crystal; symmetry; theory; remark; result
tetragonal Sr-Pb-Bi compound SrPb2Bi; P4/mmm, #123; sX-LDA; doubtful; density of states within about 0.2 eV of the Fermi level 0.520 states/eV per atom
CsCl-type ruthenium aluminide; -; TM; -; "density of states within about 0.2 eV of the Fermi level 0.789 states/eV per atom; mean Fermi velocity 5.594 10⁵ m/s"